With HSE06 ΔSCF on r2SCAN+rVV10 geometries, we obtain for a C atom (in C2H5; bonded to 3 H and C) of the adsorbed product of the step GaEt3 → GaEt2* + Et* on pristine (-111) facet of m-HfO2 (adsorbate coverage of 0.76 per nm²) (remark: not checked against measurements; the product may have lower forms) a C 1s XPS chemical shift vs. C bonded to 3 H and one C in gaseous TEGa of -1.01 eV.
With PBEsol on r2SCAN+rVV10 geometries, we obtain for a shorted capacitor of polar (Pca21) HfO2 (001) between Mo(110) electrodes (8 cation planes thick, bcc Mo strained to fit the film, abrupt single-domain model, polarization counted from cubic fluorite) (remark: the same calculation in r2SCAN+rVV10 missed its lab check; includes any change in the interface's bonding) a ferroelectric modulation of the electron barrier height (polarisation away from minus towards the electrode) of -0.42 eV.
Calculations on the reaction TiCpCl3* → Ti(cyclo[CCHCHCHCH])Cl3* + H* on Si-terminated C54-TiSi2(111) precovered with 5.1 I per nm² (supercell area of 1.36 nm²) with harmonic transition-state theory on RPBE//rev-vdW-DF2 (remark: the barrier may be too high, as the path starts above the reactants' lowest state; the surface itself rearranges; the layer rearranges into a higher form than its reference, and a lower one may exist; may be too fast, as any rise to the separated fragments isn't counted; the reactant is unbound in this method, so this means little) yield a log10 of the forward rate constant in s⁻¹ at 200 °C of -14.6, a log10 of the forward rate constant in s⁻¹ at 300 °C of -9.9 and a log10 of the forward rate constant in s⁻¹ at 400 °C of -6.7.
Calculations on the reaction SiH2Cl2(g) → SiH2Cl* + Cl* (dissociative adsorption; SiH2Cl goes to the N atom and Cl to the In atom) at two bonded surface atoms (bare In and bare N) on InN(10-10) clean surface (1.61 nm² supercell) with r2SCAN+rVV10 (remark: this method missed its lab check on barriers; a lower path may exist; no saddle was found) yield a reaction barrier referenced to the starting point of the path of 0.00 eV.
Calculations on atomic H adsorbed on Al/Ni-terminated NiAl(110) precovered with 2.4 acac per nm² (1.64 nm² cell, acac: acetylacetonate) with rev-vdW-DF2 (remark: the layer rearranges into a lower form than its reference) yield a shortest interfacial H–Ni bond, adsorbate H to surface Ni of 1.70 angstrom and a shortest interfacial H–Al bond, adsorbate H to surface Al of 2.00 angstrom.
Calculations on a Ga atom (bonded to 3 N at 1.88 Å and 1 H at 1.95 Å; bonded to the added H; 4.3 Å into the GaN from the interface at the Ga face (0001) of GaN) at interstitial H (charge +1; 2.4 Å into the GaN from the interface at the Ga face (0001) of GaN) in a stack of pseudomorphic Al0.25Ga0.75N on GaN(0001) with HSE06 ΔSCF (remark: atoms' shifts narrowly missed their lab check; one small model of the interface; the alloy is an ordered stand-in) yield a Ga 2p core-level shift relative to the same atom in the defect-free structure of 1.16 eV.
With HSE06 ΔSCF on r2SCAN+rVV10 geometries, we obtain for a Hf atom (bonded to 4 Cl, and to C of the surface) of intact adsorbed HfCl4 on bare 4H-SiC(11-20) (coverage 0.93 per nm²) (remark: not checked against measurements; less sure, as electrons probably drifted into a level that the hole pulls down; less sure for a transition metal in a compound) a Hf 4f7/2 CLS relative to Hf coordinated to 4 Cl in an isolated HfCl4 molecule of -1.63 eV.
Calculations on the band of the skeletal bend at C bonded to O, two Ru and W (the 2nd highest in wavenumber of 3 such; one mode per cell) at the reacting site before the step W(CO)5* → W(CO)4* + CO* (earlier: W(CO)6 dissociates at its bond to CO) on clean Ru(0001) surface (1.0 nm² surface cell) with DFT-PBEsol (remark: such values missed their lab check in r2SCAN+rVV10) yield a vibrational frequency in the harmonic approximation of 389 cm^-1.